## a-InGaZnO₄ cooled at a rate of 3 × 10¹² K/s, In atom (bonded to 6 O; 3.67 Å from the defect) at an O vacancy (charge +2; the missing O was bonded to 1 In and 2 Ga; nearest metals Ga at 2.2 Å, In at 2.5 Å, Ga at 2.7 Å, Ga at 3.2 Å and In at 3.7 Å)
LAK on r²SCAN geometries results
remark: such values missed their lab check, which had only other elements; a learned potential made the glass; includes a lasting rearrangement of the glass
quadrupole coupling C_Q of ¹¹⁵In: -187 MHz

## amorphous mixed oxide of indium, gallium and zinc in the atomic proportions 10:1:1, In atom (bonded to 5 O; 3.27 Å from the defect) at interstitial H (charge -1; as H on metal; nearest metals In at 2.0 Å, In at 2.0 Å, In at 2.5 Å, In at 3.0 Å and Zn at 3.1 Å)
HSE06 on r²SCAN geometries results
remark: such values missed their lab check, which had only other elements; a learned potential made the glass; usually not the lowest form at this charge; the sign means little, as η is near 1
quadrupole coupling C_Q of ¹¹⁵In: 221 MHz